Task: estimate the harmonic transition-state theory on RPBE//rev-vdW-DF2 result for Al(CH3CH(CH2)CH3)* → Al* + CH3CH(CH2)CH3* on Al-terminated Ni2Al3(10-11).
Answer: log10 k_fwd (s⁻¹) at 200 °C 2.2, log10 k_fwd (s⁻¹) at 300 °C 4.1, log10 k_fwd (s⁻¹) at 400 °C 5.4 and log10(k_rev/s⁻¹) at 300 °C, per site at unit coverages 3.0

Q: What does harmonic transition-state theory on optB88-vdW//rev-vdW-DF2 give for the reaction Ir(CH2CHCH2)2(CH2CHCH)* → Ir(CH2CHCH2)2* + CH2CHCH* on Ir(100) (remark: the same calculation in rev-vdW-DF2 missed its lab check on barriers)?
A: The log10 k_fwd (s⁻¹) at 200 °C is 10.2, the log10 k_fwd (s⁻¹) at 300 °C is 10.7, the log10 k_fwd (s⁻¹) at 400 °C is 11.2 and the log10(k_rev/s⁻¹) at 300 °C, per site at unit coverages is 4.0.

Task: estimate the harmonic transition-state theory on rev-vdW-DF2 result for the reaction HCOOH* → CHOH* + O* on Mo(110) precovered with 2.3 (EtCp) per nm² (1.75 nm² cell) (remark: this method missed its lab check on clean surfaces' barriers).
Answer: log10 k_fwd (s⁻¹) at 200 °C 6.7, log10 k_fwd (s⁻¹) at 300 °C 7.8, log10 k_fwd (s⁻¹) at 400 °C 8.6 and log10(k_rev/s⁻¹) at 300 °C, per site at unit coverages -3.2

Task: estimate the harmonic transition-state theory on r2SCAN+rVV10//rev-vdW-DF2 result for the reaction Ru(dmpd)2* + O* → Ru(CH3C(CH2)CHC(CH2)CH2)(dmpd)* + OH* on Ru(10-15) precovered with 5.9 O per nm² (1.69 nm² cell, dmpd: 2,4-dimethylpentadienyl) (remark: the same calculation in rev-vdW-DF2 missed its lab check on clean surfaces' barriers; the layer rearranges into a higher form than its reference, and a lower one may exist; the search may have missed a lower arrangement of the layer; may be too fast, as any rise to the separated fragments isn't counted).
Answer: log10 k_fwd (s⁻¹ per site, unit coverages) at 200 °C -1.0, log10 k_fwd (s⁻¹ per site, unit coverages) at 300 °C 1.5 and log10 k_fwd (s⁻¹ per site, unit coverages) at 400 °C 3.2

Q: What does harmonic transition-state theory on r2SCAN+rVV10//rev-vdW-DF2 give for the reaction Rh(CH2CHCHCH2)(Cp)* → Rh(Cp)* + CH2CHCHCH2* on Rh(211) precovered with 1.7 (Cp) per nm² (1.78 nm² cell) (remark: the same calculation in rev-vdW-DF2 missed its lab check on clean surfaces' barriers; the layer rearranges into a higher form than its reference, and a lower one may exist; the search may have missed a lower arrangement of the layer; the slab's lower magnetic state isn't used; may be too fast, as any rise to the separated fragments isn't counted)?
A: The log10 k_fwd (s⁻¹) at 200 °C is 9.2, the log10 k_fwd (s⁻¹) at 300 °C is 9.9, the log10 k_fwd (s⁻¹) at 400 °C is 10.3 and the decadic logarithm of the reactive sticking coefficient at 300 °C in the absence of blocking by the layer is 0.0.

Q: What does harmonic transition-state theory on r2SCAN+rVV10//rev-vdW-DF2 give for the reaction Mo((CH3)3CN)2(N(CH3)2)2* → Mo((CH3)3CN)2(N(CH3)2)* + N(CH3)2* on Si-terminated tetragonal MoSi2(112) precovered with 2.4 N(CH3)2 per nm² (1.65 nm² cell) (remark: the same calculation in rev-vdW-DF2 missed its lab check on clean surfaces' barriers; the surface itself rearranges; the layer rearranges into a higher form than its reference, and a lower one may exist; may be too fast, as any rise to the separated fragments isn't counted)?
A: The log10 k_fwd (s⁻¹) at 200 °C is 1.7, the log10 k_fwd (s⁻¹) at 300 °C is 3.5, the log10 k_fwd (s⁻¹) at 400 °C is 4.8 and the decadic logarithm of the reactive sticking coefficient at 300 °C in the absence of blocking by the layer is 0.0.

Q: What does harmonic transition-state theory on rev-vdW-DF2 give for the NiSi(010) surface step CH2C(CH2)NH(ad) → CH2C(CH2)N(ad) + H(ad) (Ni/Si-terminated, cell edges b < a < c) (remark: this method missed its lab check on barriers)?
A: The log10 k_fwd (s⁻¹) at 200 °C is 2.2, the log10 k_fwd (s⁻¹) at 300 °C is 4.1, the log10 k_fwd (s⁻¹) at 400 °C is 5.4 and the log10(k_rev/s⁻¹) at 300 °C, per site at unit coverages is 3.7.

Task: estimate the harmonic transition-state theory on optB88-vdW//rev-vdW-DF2 result for CH3C(CH)NC(CH2)NC(CH2)CH2* → CH3C(C)NC(CH2)NC(CH2)CH2* + H* on Al/Cu-terminated η2-CuAl(001) (axes b < c < a) (remark: the same calculation in rev-vdW-DF2 missed its lab check on barriers).
Answer: log10 k_fwd (s⁻¹) at 200 °C -1.2, log10 k_fwd (s⁻¹) at 300 °C 1.3, log10 k_fwd (s⁻¹) at 400 °C 3.0 and log10(k_rev/s⁻¹) at 300 °C, per site at unit coverages 4.2